Computed values

Formula	Case	Functional	Remark	Isotropic ⁶⁹Ga hyperfine coupling a [MHz]	Axial ⁶⁹Ga hyperfine coupling b (A∥ = a + 2b) [MHz]
hexagonal GaN	defect pair of Fe replacing Ga and As replacing N, charge -1, spin 2, about C1 symmetry, nucleus: Ga with 4 N at 1.90 to 1.96 Å, 3.26 Å from the atom with the most spin	DD-PBE0 on HSE06 geometries	the isotropic part lacks core polarization	10.8	0.75